First-principles data

At the r²SCAN level, ruthenium at an interstitial site in baddeleyite-type HfO2 (M_tot = 0 μ_B at q = 0, M_tot = 1 μ_B at q = -1, metastable state at q = -1) (remark: one charge is never the lowest (negative U); the host also self-traps holes; such energies were too low in their lab check) shows a vertical photoluminescence energy for hole capture at charge -1 of 4.06 eV.